Task: estimate the PBE+rVV10L result for Ga2NBr (P-6m2, No. 187).
Answer: calculated lowest direct band-gap energy E_dir 0.832 eV